Simulation summary

[r²SCAN+rVV10] rhombohedral Th2CN (10-17) surface (R-3m): work function = 2.37 eV